Si-doped tetragonal ZrO2 (P42/nmc) with 9.38% of the cation sites substituted, fully relaxed Zr29Si3O64 supercell, one special quasi-random structure
functional: DFT-HSE06
remark: not checked against measurements; the tetragonal cell is distorted, and is tetragonal only on average
calculated energy gap (counting any defect levels): 5.75 eV

bare W(110), reaction HfCp(OMe)3 → C8H13HfO3* + H* (by C-H scission; HfCp(OMe)3 = (cyclopentadienyl)trimethoxohafnium) at a full inhibitor layer of acetic acid (bound by AcOH → C2H3O2* + ½ H2; 7.4 per nm²), 1.48 nm² cell
functional: r2SCAN+rVV10
remark: the inhibitors move aside, over an unknown barrier
length of the reacting C–H bond in the transition-state structure: 1.88 Å
length of the reacting H–W bond in the transition-state structure: 1.84 Å
length of the reacting C–W bond in the transition-state structure: 3.21 Å

HfCl4 on an initially clean TiO2(001) surface, anatase polymorph, 0.78 intact molecules per nm²
functional: r2SCAN+rVV10
remark: the real surface's reconstruction is left out; a bond of the surface opens
deformation energy of the surface: 2.63 eV
adsorbate deformation energy: 3.16 eV
E_int between the deformed adsorbate and surface: -9.89 eV
E_ads,nl (nonlocal dispersion part of the adsorption energy): -0.53 eV
change in zero-point vibrational energy on adsorption: 0.04 eV
largest harmonic wavenumber of the adsorbed species: 375 cm-1

a-Si3N4 slab terminated by NH2 (4.3 nm⁻²) and NH (4.3 nm⁻²), reaction N-H* + Ru(EtCp)2 → N-Ru(EtCp)* + EtCpH (Ru(EtCp)2 = bis(ethylcyclopentadienyl)ruthenium) at a full inhibitor layer of trichloro(propyl)silane (bound by Si(nPr)Cl3 + H* → SiC3H7Cl2* + HCl; 2.6 per nm²), lateral cell area: 1.16 nm²
functional: r2SCAN+rVV10
remark: one patch of a glass that a learned potential made; the slab has a lower form
Bader net atomic charge of the reacting N at the saddle point: -1.58 e
Bader net atomic charge of the reacting H at the saddle point: 0.07 e
Bader net atomic charge of the reacting Ru at the saddle point: 0.78 e
Bader net atomic charge of the reacting C at the saddle point: -0.18 e

freestanding (100)-oriented Hf0.5Zr0.5O2 thin film 12 cation layers thick, cut from the ferroelectric orthorhombic Pca2_1 phase, adsorbate-free, polar along c, Hf and Zr ordered in alternate layers
functional: r2SCAN+rVV10
remark: not checked against measurements
interlayer spacing between cation layers 7 and 8 (numbered from the positively polarized surface): 2.626 Å
interlayer spacing between cation layers 8 and 9 (numbered from the positively polarized surface): 2.628 Å
interlayer spacing between cation layers 9 and 10 (numbered from the positively polarized surface): 2.632 Å
interlayer spacing between cation layers 10 and 11 (numbered from the positively polarized surface): 2.644 Å
interlayer spacing between cation layers 11 and 12 (numbered from the positively polarized surface): 2.664 Å

an O vacancy near the interface of amorphous HfO2 on amorphous In3GaZn2O8, 2.5 Å into the amorphous In3GaZn2O8 from interface 1, at a site bonded to 3 In + 1 Zn, Fermi level at the VBM of amorphous In3GaZn2O8, against O2 molecules
functional: DFT-r2SCAN
remark: one site in one model; not checked against measurements
ΔHf (q = +1): 2.38 eV
ΔHf (q = 0): 3.67 eV

reaction TiI4* + SiCl3* → TiI3* + SiCl3I* on Si-terminated C49-TiSi2(021) (axes a < c < b)
functional: harmonic transition-state theory on rev-vdW-DF2
remark: this method missed its lab check on barriers; close to its periodic image, so may depend on the cell's size; further bonds break past the saddle
common logarithm of the rate constant of the back reaction in s⁻¹ per site, at 300 °C and unit coverages: 11.3

gas-phase dissociation Rh(Me-amd)(C2H4) → Rh(C2H4) + Me-amd, Me-amd: N,N'-dimethylacetamidinato
functional: PBE0-D3(BJ)//ωB97X-D3(BJ)
remark: not checked against measurements
BDE at 0 K: 3.02 eV

pair of neutral P and Hg atoms in vacuum, minimum-energy electronic state among those found
functional: scalar-relativistic r2SCAN
HOMO energy at 1.2 Å: -5.46 eV
HOMO energy at 1.3 Å: -5.32 eV
HOMO energy at 1.4 Å: -5.23 eV
HOMO energy at 1.5 Å: -5.16 eV
HOMO energy at 1.6 Å: -5.09 eV
HOMO energy at 1.8 Å: -4.96 eV

interstitial O in amorphous In-Ga-Zn oxide (In:Ga:Zn = 4:2:3), at a site where it rests at charge 0 as a peroxide ion, with O bonded to In at 2.11 Å, In at 2.29 Å, and O bonded to In at 2.17 Å, In at 2.21 Å, Fermi level at the conduction band minimum, against ½O2
functional: HISS
remark: a learned potential made the glass; not checked against measurements, and a related check on crystals missed; a single hole may be bound too weakly; one site in one model
charged-state formation energy (q = -1): 0.22 eV

CrB-type CaSi, monocrystalline with (010) top facet, current flow along [001], zero surface specularity
functional: r2SCAN + a Boltzmann size-effect model
remark: not checked against measurements; its bulk resistivity comes from a calculation that missed its lab check
film resistivity ρ at t = 5 nm, T = 295 K: 34.9 uOhm cm
film resistivity ρ at t = 10 nm, T = 295 K: 29.8 uOhm cm
film resistivity ρ at t = 20 nm, T = 295 K: 26.9 uOhm cm

CsCl-type RuSi
functional: RPBE + Boltzmann transport with electron-phonon scattering
remark: the same calculation in r2SCAN missed its lab check
intrinsic (phonon-limited) resistivity ρ at 295 K: 4.79 uOhm cm
electron mean free path at 295 K, ρλ/ρph: 35.3 nm

shorted Hf0.5Zr0.5O2-based FeCAP (Pca21 phase, (001) orientation) with CoSi2(001) electrodes terminated by silicon, 8 cation planes thick, ordered alloy, fluorite-type CoSi2 strained to fit the film, abrupt single-domain model, polarization counted from cubic fluorite, with 1 O removed for each outermost cation at its top interface, polarized away from the top interface
functional: LDA on r2SCAN+rVV10 geometries
remark: not checked against measurements; the electrode is strained by up to 5.1%
electric field across the film thickness (negative when opposing the polarisation): 0.1 MV/cm

4H-SiC, Zr(C), site 2a, first coordination shell 4 × Si, average site–Si distance 1.89 Å
functional: DD-RSH-CAM
r_min(Zr–C), charge state q = +1: 2.31 Å
zirconium displacement from the lattice site in the +1 charge state: 0.97 Å
r_min(Zr–Si), charge state q = 0: 2.31 Å
zirconium displacement from the lattice site in the 0 charge state: 0.99 Å
r_min(Zr–C), charge state q = -1: 2.30 Å
zirconium displacement from the lattice site in the -1 charge state: 0.98 Å

the gas-phase protolysis MoO2Br2 + HCOOH → MoO2(HCOO)Br + HBr
functional: CCSD(T)//ωB97X-D3(BJ)
remark: the same calculation in ωB97M-V missed its lab check on transition metals' reaction enthalpies
ΔH_rxn at 298 K: 23.6 kJ mol⁻¹

fluorinated β-phase Ga2O3(010) with 11.6 F per square nanometre, reaction Ga(OH)2* + F* + H2O(g) → Ga(OH)3* + HF(g) at a top Ga atom (originally bonded to 3 F and 2 O), lateral cell area of 1.37 nm²
functional: ωB97M-V//r2SCAN+rVV10
remark: not checked against measurements; a state may be metastable; the surface is metastable, as it has a lower form
energy change on ligand uptake: 0.12 eV

gaseous Zn(C2H5)Br, 10 Pa in N2 diluent (100 Pa)
functional: unimolecular rate theory on ωB97M-V//PBE0-D3(BJ)
remark: this method missed its lab check on main-group rates
log10 of the total unimolecular decomposition rate constant in s⁻¹ at 100 °C, one-step channels: -17.4
log10 of the total unimolecular decomposition rate constant in s⁻¹ at 200 °C, one-step channels: -10.9
log10 of the total unimolecular decomposition rate constant in s⁻¹ at 300 °C, one-step channels: -6.7
log10 of the total unimolecular decomposition rate constant in s⁻¹ at 400 °C, one-step channels: -3.7
T(k_tot = 0.01 s⁻¹) for one-step unimolecular decomposition: 470 °C

gaseous ZrHCl2, name: dichlorohydridozirconium
functional: ωB97M-V//ωB97X-D3(BJ)
remark: a ground state's spin is unsure
contribution of zirconium 4d atomic orbitals to the molecular orbital holding the excess electron in the relaxed anion: 95 %
RMS orbital radius of the additional electron in the relaxed negative ion: 1.5 Å

2H-MoS2 [P63/mmc], O on S's site next to W on Mo's site, 2H polytype, at the measured lattice, charge 0, Cs symmetry, local vibrational mode: the 2nd highest of 3
functional: DFT-HSE06
remark: may lie within the host's longitudinal optical band
harmonic vibrational frequency: 504 cm-1

double-layer α-In2Se3 with an AcBbA lower layer (4-fold side up) and a BcCaB upper layer (4-fold side down), -2% in-plane biaxial strain, sites labeled bottom to top, uppercase for anions and lowercase for cations
functional: rev-vdW-DF2
remark: not checked against measurements; a layer's own planes slip at some shifts, so it may keep its form only by symmetry
electrostatic potential of the top vacuum region relative to the bottom one: -15.3 mV
interlayer C-mode frequency (rigid-layer approximation): 11.2 cm-1
interlayer breathing mode frequency in the rigid-layer approximation: 20.5 cm-1
site-averaged interlayer electrostatic potential difference φ_upper − φ_lower: -15.8 mV

O vacancy holding one H in amorphous In-Ga oxide (In:Ga = 1:5), mean across sites
functional: DD-PBE0
remark: a learned potential made the glass; not checked against measurements
Ea,min of a single metal-to-metal H hop, q = +1: 1.50 eV
lowest single-hop barrier from metal-bound H to hydroxyl, charge state +1: 1.42 eV

interstitial O at the coincidence interface of C54 TiSi2(001) with Ta-terminated WC-type TaN(0001), one solute in every 1.38 nm², 7:19 surface cells coincident, 4.2° twist, TaN lattice strained by -1.2% and -1.8%, axes ordered from a (shortest) to c (longest)
functional: RPBE
remark: the same calculation in r2SCAN missed its lab check; an idealized interface, with no sites tried inside the TaN; the conductor would break within itself first
solute-induced change in the work of separation per solute atom in the Rice-Wang model, solute on the TaN side after fracture (negative = embrittling): -2.20 eV

amorphous indium zinc oxide with an atomic In:Zn ratio of 1:3, In atom (bonded to 5 O at 2.12 to 2.29 Å), pristine, quenched model 2
functional: LAK on r2SCAN geometries
remark: such values missed their lab check, which had only other elements; a learned potential made the glass
C_Q(¹¹⁵In): 269 MHz

slab model of the tetragonal HfO2 (100) surface (P42/nmc, free-standing, 8 cation layers), Miller indices refer to a 3.6 × 3.6 × 5.2 Å cell, 1 O per 37 Å² cell on each surface replaced by 2 Cl each
functional: r2SCAN+rVV10
remark: not checked against measurements; it may have no barrier to the lower form; only metastable
interlayer spacing between cation layers 1 and 2 (numbered from the surface, averaged over both faces): 1.578 Å
interlayer spacing between cation layers 2 and 3 (numbered from the surface, averaged over both faces): 1.886 Å
interlayer spacing between cation layers 3 and 4 (numbered from the surface, averaged over both faces): 1.786 Å
interlayer spacing between cation layers 4 and 5 (numbered from the surface, averaged over both faces): 1.775 Å

a-In-Ga-O (In:Ga = 1:1) containing an O_i defect, at a site where it rests at charge 0 as a peroxide ion, with O bonded to In at 2.19 Å, In at 2.24 Å, Ga at 2.33 Å, and O bonded to Ga at 1.87 Å, In at 2.36 Å
functional: DD-PBE0
remark: a learned potential made the glass; not checked against measurements, and a related check on crystals missed; one site in one model
transition level ε(0/2−) measured down from the CBM: 1.21 eV
transition level ε(0/2−) measured from the VBM: 2.24 eV

CHOH adsorbate on CoSi2(111), Si-terminated
functional: rev-vdW-DF2
net QTAIM charge on the adsorbate: -0.64 e
adsorption-induced work function change at a coverage of one adsorbate per 1.12 nm²: -0.03 eV
highest-frequency harmonic mode of the adsorbate: 3508 cm-1

a-InGaZnO4 model prepared by cooling at 270 K/ps, O atom (bonded to 2 In and 2 Ga; 3.58 Å from the defect) at interstitial H (charge +1; as a hydroxyl; nearest metals Zn at 2.3 Å, In at 2.6 Å, Ga at 2.6 Å, Zn at 2.7 Å and In at 3.0 Å)
functional: LAK on r2SCAN geometries
remark: such values missed their lab check; a learned potential made the glass
¹⁷O quadrupolar coupling constant C_Q: 4.22 MHz

amorphous Si2N2O with 1.7 NH2, 3.4 OH and 3.4 NH per nm², band of the O-H stretch of OH bonded to Si (the higher in wavenumber of 2 such; one mode per cell), 1.2 nm² cell
functional: rev-vdW-DF2
remark: such values missed their lab check in r2SCAN+rVV10; one small patch, and a learned potential made the glass
harmonic frequency: 3668 cm-1

vapor-phase conversion of MoOCl3 and SiH2I2 into MoOCl2I and SiH2ClI by exchange of ligands
functional: transition-state theory with Eckart tunneling on ωB97M-V//ωB97X-D3(BJ)
remark: not checked against measurements
common logarithm of the high-pressure limiting rate coefficient in cm³ molecule⁻¹ s⁻¹ at 100 °C: -20.2
common logarithm of the high-pressure limiting rate coefficient in cm³ molecule⁻¹ s⁻¹ at 200 °C: -19.4
common logarithm of the high-pressure limiting rate coefficient in cm³ molecule⁻¹ s⁻¹ at 300 °C: -18.8
common logarithm of the high-pressure limiting rate coefficient in cm³ molecule⁻¹ s⁻¹ at 400 °C: -18.3

the gas-phase reaction SiH3(OMe) → SiH4 + HCHO
functional: ωB97M(2)//PBE0-D3(BJ)
remark: not checked against measurements
enthalpy of reaction at 298 K: 166.9 kJ mol⁻¹

amorphous gallium zinc oxide with an atomic Ga:Zn ratio of 1:1, Ga atom (neighbours O at 1.79, 1.83 and 1.86 Å; nearest metal Zn at 2.78 Å; 1.91 Å from the defect) with the most spin in its sphere at an O vacancy (charge +1; the missing O was bonded to 1 Ga and 2 Zn; nearest metals Zn at 1.7 Å, Ga at 1.9 Å, Zn at 2.1 Å, Ga at 3.1 Å and Ga at 3.4 Å)
functional: LAK on r2SCAN geometries
remark: not checked against measurements; a learned potential made the glass; the isotropic part lacks core polarization; this form is never the stable one in HSE06
A_iso(⁶⁹Ga): 1081 MHz
smallest-magnitude principal component of the ⁶⁹Ga HFC tensor: 1013 MHz
principal ⁶⁹Ga HFCC (middle in magnitude): 1013 MHz
⁶⁹Ga HFC tensor principal value of greatest magnitude: 1218 MHz

Si-terminated fluorite NiSi2(111) / 4 atomic planes of bcc Ta(110) / Si-terminated fluorite NiSi2(111) junction, bottom/middle/top, surface cell ratio 5:8:5, ε_max = 1.2%, in-plane rotation of close-packed rows between adjacent crystals 25° (lower interface), 25° (upper interface), leads co-oriented
functional: DFT-r2SCAN
remark: an idealized interface
interlayer spacing (between the Ta and the upper NiSi2): 2.08 Å
Ta–Si distance of closest approach between the Ta interlayer and the NiSi2 on top: 2.47 Å
Ta–Ni distance of closest approach between the Ta interlayer and the NiSi2 on top: 2.97 Å